First-principles data

| crystal | symmetry | system | method | remark | result |
|---|---|---|---|---|---|
| OH-terminated amorphous Al₂O₃ (7.2 OH nm⁻²) | - | reaction MoCl5 → MoCl4* + Cl* at a full inhibitor layer of butylsilane (bound by SiH3(nBu) + H* → SiC4H11* + H2; 2.7 per nm²), 10 Pa gas pressure, 1.11 nm² cell | transition-state theory on rev-vdW-DF2//r2SCAN+rVV10 | not checked against measurements; an unconfirmed saddle; one patch of a glass that a learned potential made; the product can fall back, so it assumes a further step that takes 1 s; the slab has a lower form; with estimated vibrations | log10 of the net turnover frequency in s⁻¹ at 250 °C, neglecting competing reactions -9.2; log10 of the net turnover frequency in s⁻¹ at 400 °C, neglecting competing reactions -10.3; log10 of the net turnover frequency in s⁻¹ at 550 °C, neglecting competing reactions -10.9 |
| Hf₀.₅Zr₀.₅O₂ in the tetragonal P42/nmc structure with Pb replacing 3.12% of the cations, charge-balanced by vacancies on 1.56% of the O sites | - | fully relaxed, single Zr₁₆Hf₁₅PbO₆₃ SQS | LDA | the same calculation in r2SCAN+rVV10 missed its lab check; the cell is held, and may deform if free; linear only in small fields; functionals disagree widely | average low-frequency dielectric constant at constant strain 51.0; smallest eigenvalue of the static ε_r tensor at zero strain change 21.0; intermediate principal static dielectric constant at constant strain 62.8; ε_max^S (static, largest principal value) 69.2 |
| otherwise H-covered Si(001)-2×1 | - | reaction Si2H6(g) → SiH3* + SiH3* (dissociative adsorption; SiH3 goes to the Si atom and SiH3 to the C atom) at the two atoms of one dimer (bare Si and bare C), 2.36 nm² cell | rev-vdW-DF2//r2SCAN+rVV10 | not checked against measurements | precursor-state adsorption energy before reaction (negative = bound) -0.46 eV; E(product) − E(separated reactants) -2.49 eV |
| amorphous In-Ga oxide (In:Ga = 1:5) | - | Ga atom (neighbours O at 1.80, 1.83, 1.93 and 1.96 Å; nearest metal Ga at 2.91 Å; 2.04 Å from the defect) at an O vacancy (charge +2; the missing O was bonded to 3 Ga; nearest metals Ga at 2.0 Å, Ga at 2.2 Å, Ga at 2.3 Å, Ga at 3.2 Å and Ga at 3.9 Å) | r²SCAN | not checked against measurements; a learned potential made the glass; without the cell's charged background, about 0.2 eV higher per unit of positive charge; with the core hole its sign may differ | initial-state Ga 1s core-level shift (CLS) from the mean Ga binding energy in the defect-free film 0.63 eV; ΔE_B(Ga 1s, initial state) with respect to the same site in the defect-free cell 1.00 eV |
| TiN(111), with a full layer of O in the places of the next N, and H on one O in three | - | etch step *Ti + *OH + HF(g) → *Ti-F + H2O(g) (HF turning OH into H2O), 0.93 nm² cell | r2SCAN+rVV10 | - | zero-point energy contribution to the activation energy from the adsorbed state 0.00 eV; ΔZPE of the transition state relative to the separated reactants 0.08 eV; ZPE correction to E_ads before reaction 0.08 eV; ZPE correction to the reaction energy (separated reactants → separated products) 0.01 eV |
| bare Ru(0001) surface | - | reaction Ru(tmm)(CO)3 → C7H5O3Ru* + H* (by C-H scission; Ru(tmm)(CO)3 = tricarbonyl(trimethylenemethane)ruthenium) at a full inhibitor layer of acetic acid (bound by AcOH → C2H3O2* + ½ H2; 7.6 per nm²), less one molecule per cell,, A = 1.57 nm² per cell | r2SCAN+rVV10 | not checked against measurements | E_TS relative to the separated reactants 1.52 eV; activation barrier from the adsorbed state 1.99 eV; transition-state energy difference between the inhibited and uninhibited surfaces (inhibited − uninhibited, each at its best site) 5.15 eV; reaction energy from the separated reactants to the adsorbed products 1.07 eV |
| nickeline (nickel arsenide) | P6₃/mmc | - | r²SCAN | not checked against measurements; the lattice has imaginary phonons at 295 K in one or more functionals | a-axis ρ₀λ figure of merit in the constant-mean-free-path approximation 8.88 ×10⁻¹⁶ Ω m²; (ρ₀λ)_c, constant mean free path 7.81 ×10⁻¹⁶ Ω m²; direction-averaged ρ₀λ product (constant mean free path approximation) 8.49 ×10⁻¹⁶ Ω m² |
| gaseous SiH3(hfac)⁻ | - | doublet, anion of: (hexafluoroacetylacetonato)silane | ωB97X-D3(BJ) | - | center-to-ligand d_min(Si–H) 1.500 Å; center-to-ligand d_max(Si–H) 1.534 Å; center-to-ligand d_min(Si–O) 1.737 Å; center-to-ligand d_max(Si–O) 1.907 Å; smallest H–Si–H bond angle 95 deg; largest hydrogen–silicon–hydrogen bond angle 118 deg |